Calculated properties

trimethylsilylated amorphous SiO2 (2.1 OSi(CH3)3 nm⁻², 2.1 OH nm⁻²), etch step (*O)3Si(OSi(CH3)3) + HCl(g) → (*O)2SiCl(OSi(CH3)3) + *OH (HCl breaking the Si-O back bond), initial d(Si-O) = 1.59, 1.61, 1.65, 1.65 Å at the reacting Si, 1.65 Å bond broken, cell area 1.45 nm²; transition-state theory on r2SCAN+rVV10 (remark: this method missed its lab check on barriers; one patch of a glass that a learned potential made; one site of one small amorphous model); decadic logarithm of the barrier-crossing frequency per vacant site in s⁻¹ from the gas at 1 Torr and 25 °C -18.8; decadic logarithm of the barrier-crossing frequency per vacant site in s⁻¹ from the gas at 1 Torr and 250 °C -9.7; decadic logarithm of the barrier-crossing frequency per vacant site in s⁻¹ from the gas at 1 Torr and 600 °C -4.7; common logarithm of the rate coefficient in s⁻¹ for crossing the barrier from the adsorbed state at 25 °C -14.7; common logarithm of the rate coefficient in s⁻¹ for crossing the barrier from the adsorbed state at 250 °C -3.2; common logarithm of the rate coefficient in s⁻¹ for crossing the barrier from the adsorbed state at 600 °C 2.9
Cl-terminated Si(001)-(2×1) except at the reaction site, reaction GaCl3(g) → GaCl2* + Cl* (dissociative adsorption) at the two atoms of one dimer (bare Si and bare Si), in-plane supercell area 2.36 nm²; transition-state theory on r2SCAN+rVV10 (remark: this method missed its lab check on barriers; the saddle may be that of another motion); log10 of the number of barrier crossings per second per free site from the gas at 1 Torr, 600 °C 4.2; log10 of the number of barrier crossings per second per free site from the gas at 1 Torr, 800 °C 3.7; log10 of the number of barrier crossings per second per free site from the gas at 1 Torr, 1000 °C 3.4; log10 of the rate coefficient in s⁻¹ for crossing the barrier out of the adsorbed state at 400 °C 9.2; log10 of the rate coefficient in s⁻¹ for crossing the barrier out of the adsorbed state at 600 °C 10.0; log10 of the rate coefficient in s⁻¹ for crossing the barrier out of the adsorbed state at 800 °C 10.6